First-principles data

| compound | symmetry | method | ρλ product along [001] [10⁻¹⁶ Ω m²] |
|---|---|---|---|
| BaHf2As2 | I4/mmm | DFT-r2SCAN | 17.96 |